DFT results

When C₁₈H₁₅BrO₃ in P1̄, No. 2 is calculated with r²SCAN+rVV10, the mean Bader basin volume (C) is 9.6 Å³, the mean Bader basin volume (H) is 6.6 Å³, the mean Bader basin volume (O) is 15.7 Å³ and the mean Bader basin volume (Br) is 33.5 Å³.
We ran r2SCAN meta-GGA on AuNd₂P₃ in Pnma, No. 62 and found that its states at Fermi level with spin-orbit coupling is 0.09 per eV per atom.
We ran r2SCAN meta-GGA on Zn₁₀LaCa in Pmmm, No. 47 and found that its states at the Fermi level is 0.33 per eV per atom.
We ran r2SCAN meta-GGA on Pd₅ScGe in P4/mmm, No. 123 and found that its electrons per atom (filled shells, Sc 3d) is 1.7, its band centre from the Fermi level (filled shells, Sc 3d) is -2.53 eV, its electrons per atom (filled shells, Pd 4d) is 9.3, its band centre from the Fermi level (filled shells, Pd 4d) is -2.97 eV, its electrons per atom (filled shells, Ge 4s) is 1.4 and its band centre from the Fermi level (filled shells, Ge 4s) is -9.40 eV.
When AuIrBa₄I₂ in P2/m, No. 10 is calculated with r²SCAN+rVV10, the electrons per atom (filled shells, I 5p) is 5.7 and the band centre from the Fermi level (filled shells, I 5p) is -4.59 eV.
We ran r²SCAN+U on laihunite (Fe₃Si₂O₈) and found that its electrons per atom (filled shells, Fe 3d) is 5.8, its band centre from the valence band top (filled shells, Fe 3d) is -5.70 eV, its electrons per atom (filled shells, Si 3p) is 0.9, its band centre from the valence band top (filled shells, Si 3p) is -5.73 eV, its electrons per atom (filled shells, O 2p) is 5.2 and its band centre from the valence band top (filled shells, O 2p) is -4.30 eV.
We ran r2SCAN meta-GGA on Sn₃Ir₂Y₃ in Cmcm, No. 63 and found that its resistivity times mean free path along worst axis is 35.8 ×10⁻¹⁶ Ω m².
When Sc₄C₂SbTe in P6̄m2, No. 187 is calculated with r2SCAN meta-GGA, the plasma frequency is 3.67 eV, the rms Fermi velocity is 5.55 ×10⁵ m/s, the resistivity times mean free path is 24.3 ×10⁻¹⁶ Ω m², the lowest plasma frequency is 0.40 eV, the highest plasma frequency is 4.48 eV and the resistivity times mean free path along best axis is 16.4 ×10⁻¹⁶ Ω m².